surface reaction MoF₆* + B* ⟶ MoF₅* + BF* on the Mo(321) slab by harmonic transition-state theory on rev-vdW-DF2 (remark: this method missed its lab check on barriers; only an estimate, as no saddle converged; a reactant or product has no intact minimum) → log10 of the backward rate constant in site⁻¹ s⁻¹ at 300 °C and unit coverages -13.9